DFT results

Cd5ZnSSe5 [R3], -1% biaxial strain in the (0001) plane by r²SCAN (remark: without LO-TO splitting) => highest optical phonon frequency at Γ 273 1/cm
L10 PtCo, -2.4% uniaxial strain along [110] by BEEF-vdW (remark: without LO-TO splitting) => highest optical phonon frequency at Γ 207 1/cm
Cu2InGa [P4/mmm], on the lattice of Ir2InGa by r²SCAN (remark: without LO-TO splitting) => highest optical phonon frequency at Γ 167 1/cm
Ti2GeAsTe2 [P-4m2] by rVV10 (remark: without LO-TO splitting) => highest optical phonon frequency at Γ 279 1/cm
tetragonal Ta4Ti4Se3S [I4mm, no. 107] by r2SCAN+D3(BJ) (remark: without LO-TO splitting) => highest optical phonon frequency at Γ 334 1/cm
triclinic VS2IBr [P-1, no. 2] by HSE06+D3 (remark: without LO-TO splitting) => highest optical phonon frequency at Γ 635 1/cm
tetragonal Na2CsSbO4 [I-42m, no. 121] by LDA (remark: without LO-TO splitting) => highest optical phonon frequency at Γ 720 1/cm
cubic ordered AlW0.5Mo0.5 [Fm-3m, no. 225] by optB86b-vdW (remark: without LO-TO splitting) => highest optical phonon frequency at Γ 317 1/cm